Simulation summary

compound & space group & system & theory & result \\
\hline
ScGeO & P4/nmm & - & OFR2 & DOS near E$_{F}$ (about ±0.4 eV) 0.193 states/eV per atom \\
gray Se & - & substitutional copper dopant, 11.1% Cu & HSE06 hybrid DFT & calculated energy separation between the highest filled and lowest empty states 0.000 eV \\
potassium sodium iodide K$_{3}$Na$_{2}$I$_{5}$ & Immm & (0 1 0) surface plane, 10.3 Å film & r2SCAN+D3(BJ)-ATM & γ$_{surf}$ 0.16 J/m² \\
(0 1 0) InGa$_{3}$PAs$_{3}$ surface & P1 & 4.0 Å film & HSEsol & calculated E$_{g}$ 2.31 eV \\